At the RPBE ΔSCF on r2SCAN+rVV10 geometries level, a surface Ru atom (bonded to 9 Ru, and to O of the adsorbate; 0.1 Å above the adsorbate-free surface's top heavy atom; one of 3 alike) beside intact adsorbed Hf(OiPr)4 on Ru(0001) (clean surface) (coverage 0.63 per nm²) (remark: its lab check passed, but had no case like this) shows a BE(Ru 3d5/2) relative to the Fermi edge with single-line experimental calibration of 279.84 eV and a Ru 3d5/2 chemical shift referenced to the substrate's own Ru 3d5/2 line of -0.15 eV.